Q: What does r2SCAN give for VNbCN (R3m)?
A: The ΔE$_f$ is -0.9 eV per atom.

Q: What does LDA give for CaPd2P2 (I4/mmm)?
A: The ΔE$_f$ is -0.9 eV per atom.

Task: estimate the r2SCAN result for Zr$_2$NbCN$_2$ (P3m1).
Answer: ΔE$_f$ -1.5 eV per atom

Q: What does PBEsol give for TiTaC$_2$ (R-3m)?
A: The ΔE$_f$ is -0.9 eV per atom.

Q: What does PET-OMAD-S (machine-learned potential) give for copper monoiodide (CuI) (Cmcm)?
A: The ΔE$_f$ is 0.0 eV per atom.
In experiments on CuI (F-43m), the formation enthalpy is -67.8 kJ/mol (298.15 K).

Task: estimate the MACE-MPA-0 (machine-learned potential) result for Hf$_2$RuC (P6$_3$/mmc).
Answer: ΔE$_f$ -0.6 eV per atom

Task: estimate the PBEsol result for HfTaC2 (P-3m1).
Answer: ΔE$_f$ -0.4 eV per atom

Q: What does rev-vdW-DF2 give for HfTiC (R3m)?
A: The ΔE$_f$ is -0.7 eV per atom.